Simulation summary

| Compound | System | Theory | Remark | ΔH_298 with respect to the isolated reactants [kJ/mol] |
|---|---|---|---|---|
| entrance-channel complex for gas-phase formation of Ta(SiH$_2$I)I$_4$ from TaI$_5$ and SiH$_2$ by insertion | in the singlet electronic state | r2SCAN-D4//ωB97X-D3(BJ) | not checked against measurements | -137.8 |